First-principles data

BS in R3m was studied in HSE06+D3, where its atomic volume equals 13.2 Å³ per atom.